With r2SCAN meta-GGA, we obtain for an interstitial O atom in ordered TiGe<sub>0.75</sub>Si<sub>0.25</sub> (space group P2<sub>1</sub>/m, no. 11) a binding energy of one added O atom of 1.85 eV, a volume that one added O atom takes up of 9.7 Å³ and a change of the cell's net moment with one O atom added of 0.00 μB. With r2SCAN meta-GGA, we obtain for interstitial O in Pd2Pt8Zn (space group C2/m) a binding energy of one added O atom of -0.96 eV, a volume that one added O atom takes up of 11.7 Å³ and a change of the cell's net moment with one O atom added of 0.00 μB. With r2SCAN meta-GGA, we obtain for interstitial O in Hf5Ge4 (space group Pnma) a binding energy of one added O atom of 3.18 eV, a volume that one added O atom takes up of 7.5 Å³ and a change of the cell's net moment with one O atom added of 0.00 μB. Calculations on the O self-interstitial in B1 cadmium monoxide with r2SCAN meta-GGA yield a binding energy of one added O atom of -1.55 eV, a volume that one added O atom takes up of 13.9 Å³ and a change of the cell's net moment with one O atom added of 0.00 μB. Calculations on the O self-interstitial in silicon(IV) oxide (SiO<sub>2</sub>) (space group I-42d, no. 122) with r2SCAN meta-GGA yield a binding energy of one added O atom of -1.88 eV, a volume that one added O atom takes up of 32.2 Å³ and a change of the cell's net moment with one O atom added of 0.00 μB. With GGA-PBEsol, we obtain for interstitial O in Sc2InN (space group P63/mmc) a binding energy of one added O atom of 3.99 eV, a volume that one added O atom takes up of 8.6 Å³ and a change of the cell's net moment with one O atom added of 0.00 μB. With revTPSS, we obtain for interstitial O in MoZn7 (space group Fm-3m) a binding energy of one added O atom of 0.89 eV, a volume that one added O atom takes up of 8.5 Å³ and a change of the cell's net moment with one O atom added of 0.00 μB. With r2SCAN meta-GGA, we obtain for interstitial O in Ta3Ge (space group P42/n) a binding energy of one added O atom of 2.91 eV, a volume that one added O atom takes up of 8.6 Å³ and a change of the cell's net moment with one O atom added of 0.00 μB. Calculations on an interstitial O atom in In<sub>2</sub>Se<sub>2</sub>S (space group I4<sub>1</sub>md, no. 109) with r2SCAN+rVV10 yield a binding energy of one added O atom of 0.76 eV, a volume that one added O atom takes up of -22.8 Å³ and a change of the cell's net moment with one O atom added of 0.00 μB. With r2SCAN meta-GGA, we obtain for interstitial O in C54 TiSi2 (space group Fddd) a binding energy of one added O atom of 1.10 eV, a volume that one added O atom takes up of 8.8 Å³ and a change of the cell's net moment with one O atom added of 0.00 μB. With r2SCAN meta-GGA, we obtain for an interstitial O atom in Zr<sub>5</sub>Al<sub>3</sub>N (space group P6<sub>3</sub>/mcm, no. 193) a binding energy of one added O atom of 4.16 eV, a volume that one added O atom takes up of 4.9 Å³ and a change of the cell's net moment with one O atom added of 0.00 μB. With r2SCAN meta-GGA, we obtain for an interstitial O atom in orthorhombic tungsten hemicarbide a binding energy of one added O atom of 0.27 eV, a volume that one added O atom takes up of 7.9 Å³ and a change of the cell's net moment with one O atom added of 0.00 μB.